Task: estimate the r²SCAN+rVV10 result for the band of the scissor of CH2 bonded to two C (mixed with the antisymmetric deformation of CH3 bonded to C; one mode per cell) at the reacting site after the step O-H* + O-Si(nPr)Cl2* → (O)2Si(nPr)Cl* + HCl (earlier: Si(nPr)Cl3 binds at O-H and loses Cl as HCl) on OH-terminated amorphous SiO<sub>2</sub> (4.1 OH nm⁻²) (1.5 nm² cell) (remark: such values missed their lab check in r2SCAN+rVV10; one small patch, and a learned potential made the glass; the product may have lower forms).
Answer: harmonic wavenumber 1479 cm-1